First-principles data

Crystal	Space group	System	Theory	Cell volume per atom [Å³ per atom]
Ca3Tl3SeS2Cl3	Cm	-	rVV10	28.6
RaN2	C2/c	-	HSE06 hybrid DFT	20.2
Zr2TiNbGe2	P-4m2	-	r2SCAN meta-GGA	18.4
AlB2N3	I-4m2	(110) plane strained biaxially by +0.75%	LAK	7.4